Simulation summary

Ce4 N2 S1 Te2 (space group C2/m) by DFT-r2SCAN → states at the Fermi level 0.76 per eV per atom
Zn1 Zr2 (space group I4/mmm) by DFT-r2SCAN → states at the Fermi level 0.94 per eV per atom
Hf6 Ir1 Sn2 (space group P-62m) by DFT-r2SCAN → states at the Fermi level 0.63 per eV per atom
Au2 Ga1 Sn8 (space group C2/m) by DFT-r2SCAN → states at the Fermi level 0.40 per eV per atom
Hf1 Se4 Zr2 (space group C2/m) by DFT-r2SCAN → states at the Fermi level 0.38 per eV per atom
Y2AgZn3Al4 (space group P-4m2) by DFT-r2SCAN → states at the Fermi level 0.33 per eV per atom
Al1 Fe3 Sc2 (space group P6_3/mmc) by DFT-r2SCAN → states at the Fermi level 0.67 per eV per atom
Au1 In2 Y1 (space group Cmcm) by DFT-r2SCAN → states at the Fermi level 0.40 per eV per atom